r2SCAN gives Al (Fm3̄m) (sheared along [11̄0] on (111), cell otherwise free to relax) an interatomic distance of the Al-Al neighbours stretched most by the load at 0% strain in shear of 2.820 Å, an interatomic distance of the Al-Al neighbours stretched most by the load at 1.4% strain in shear of 2.836 Å, an interatomic distance of the Al-Al neighbours stretched most by the load at 3.5% strain in shear of 2.863 Å, an interatomic distance of the Al-Al neighbours stretched most by the load at 7% strain in shear of 2.912 Å, an interatomic distance of the Al-Al neighbours stretched most by the load at 10.5% strain in shear of 2.970 Å and an interatomic distance of the Al-Al neighbours stretched most by the load at 14% strain in shear of 3.036 Å.